Computed values

Formula  Space group  System  Functional  Remark  Result
MoVSe2Te2  Pm  -  PET-OMat-S (machine-learned potential)  doubtful: it includes the strain energy of another functional's geometry  energy of formation -0.48 eV/atom
MgV2O6  C2/m  P substituting for O (5-fold site), 1 in 36  r²SCAN0  doubtful  theoretical widest gap near the Fermi level 3.017 eV; theoretical gap between filled and empty levels 3.017 eV
CaLaSi2  -  (001) film, about 13 Å thick (on the ordered crystal's own axes), with Sn for the outermost Si  r2SCAN  -  density of states within about 0.2 eV of the Fermi level 0.449 states/eV per atom
In2Ga4As5Sb  C2  -  HSE06  -  theoretical widest gap near the Fermi level 0.741 eV; theoretical gap between filled and empty levels 0.741 eV
MnRh₂Al₃  P4/mmm  -  PBEsol  -  density of states within about 0.2 eV of the Fermi level 0.475 states/eV per atom; spin polarisation near the Fermi level -62.59 %; shear modulus (Hill average) 103.5 GPa; Young's modulus (Hill average) 261.9 GPa; elastic constant C11 319.0 GPa; elastic constant C12 138.3 GPa
Sn₈Ge₂S₉Se  P1  -  HSE06  doubtful: the k-points may have missed a band edge, or a crossing of bands  theoretical widest gap near the Fermi level 0.215 eV; theoretical gap between filled and empty levels 0.215 eV
TiBi4  C2/c  (001) surface, 9.0 Å film  r²SCAN+SOC  -  work function 4.09 eV
Ru3Ga2Al  -  (010) film, about 13 Å thick ({110} on the underlying cubic axes)  PBEsol  -  density of states within about 0.2 eV of the Fermi level 1.015 states/eV per atom
MgYAgCu  F-43m  neutral vacancy on the silver sublattice (V_Ag), 32-atom cell, from the pure elements  PBEsol  -  defect formation energy 0.75 eV
MgAs₂P₂  P2₁/c  -  GW (G₀W₀@r²SCAN)  -  median energy of the optical transitions 4.873 eV
ZnC  P-3m1  boron dopant on a carbon site (B_C), 1 in 18  r²SCAN+D3(BJ)  -  lattice constant a 2.492 Å; lattice constant c 9.263 Å; mean distance from the doped site to its 3 nearest neighbours 1.492 Å; change in volume per atom -2.702 %
InGaAl₃P₅  Imm2  (1 0 0) face, 7.8 Å film  optB88-vdW  -  ionization energy 5.64 eV
ScHf₅N₆  C2/m  neutral vacancy on the nitrogen sublattice (V_N) (site 1 of 2), 36-atom cell, from the pure elements  HSE06  doubtful: it includes the strain energy of another functional's geometry  defect formation energy 3.43 eV
YPd₃AuB  P-31m  neutral boron interstitial (Bᵢ), 36-atom cell, from the pure elements  PET-MAD-S 1.6 (machine-learned potential)  -  defect formation energy 1.73 eV
CuMn₅S₈  I-4m2  aluminum dopant on a manganese site (Al_Mn) (4-fold site), 1 in 10  SevenNet-0 (machine-learned potential)  -  substitution energy -1.07 eV
Ca2Ru3O8  P1  P substituting for O (site 7 of 8), 1 in 16  r2SCAN  -  lattice constant a 5.061 Å; lattice constant b 6.152 Å; lattice constant c 6.395 Å; mean distance from the doped site to its 2 nearest neighbours 2.191 Å; change in volume per atom 2.368 %
MgCdHg2Te4  I-42m  Ga substituting for Hg, 1 in 8  r2SCAN  -  substitution energy 0.28 eV
scheelite LuNbO₄  I4₁/a  (0 0 1) face, 8.1 Å film  HSE06  -  mean distance to the nearest neighbour 1.913 Å; distance between the film's outermost nuclei 7.264 Å; shortest distance between two atoms 1.821 Å
TiHf₂NbO₈  Cmmm  (1 0 0) face, 10.1 Å film  optB88-vdW  doubtful: it includes the strain energy of another functional's geometry  surface energy 1.31 J/m2
Sc₂Mn₃ZnCd₃  Cm  -  r2SCAN  doubtful  energy of mixing from Sc2Mn3Zn4 and Sc2Mn3Cd4 in the Fmmm structure 181.5 meV/atom
PdAu3Ag5Sn3  P3m1  -  HISS  -  density of states within about 0.4 eV of the Fermi level 0.277 states/eV per atom
HfZrSn₂S₈  I-4m2  -  LDA  -  theoretical smallest direct gap 0.854 eV
B2 FeSi  -  germanium dopant on an iron site (Ge_Fe), 1 in 16  rSCAN  doubtful: it includes the strain energy of another functional's geometry  substitution energy 5.43 eV
In₃Ga₃As₂Sb₄  Pmm2  germanium dopant on a gallium site (Ge_Ga) (site 1 of 3), 1 in 6  HSE06  doubtful  substitution energy 1.24 eV
ScFeCo₂Sb₂  Pmn2₁  copper dopant on a cobalt site (Cu_Co) (next to 1 Fe, 4 Sb and 3 Sc), 1 in 8  r2SCAN  -  lattice constant a 4.208 Å; lattice constant b 8.347 Å; lattice constant c 5.958 Å; mean distance from the doped site to its 8 nearest neighbours 2.638 Å; change in volume per atom 1.040 %
TiSnS₄  P2₁/c  (0 0 1) face, 6.1 Å film  HSE06  doubtful: it includes the strain energy of another functional's geometry  surface energy -0.33 J/m2
TiSnS₃Se  -  ultrathin sheet  r2SCAN  doubtful  electron affinity 5.58 eV
Sn3SiGe4  Amm2  neutral Si-on-Ge antisite (site 2 of 3), 32-atom cell, from the pure elements  PBEsol  -  defect formation energy 0.11 eV
SrYAuSe₃  Cmcm  bismuth dopant on a selenium site (Bi_Se) (6-fold site), 1 in 18  r2SCAN  -  theoretical widest gap near the Fermi level 0.953 eV; theoretical gap between filled and empty levels 0.000 eV
Ir₂Pt  I4/mmm  (1 0 0) face, 9.6 Å film  MS-B86bl  -  density of states within about 0.2 eV of the Fermi level 1.387 states/eV per atom
NaCdSb  P4/nmm  neutral Cd-on-Sb antisite, 24-atom cell  r2SCAN  -  theoretical gap between filled and empty levels 0.000 eV
InAlAsSb  R3m  (11-20) face, 6.5 Å film  HSE06  -  ionization energy 5.30 eV